First-principles data

α-Si3N4, -0.5% uniaxial strain along [0001] / GGA-PBEsol / mean transverse strain 0.116 %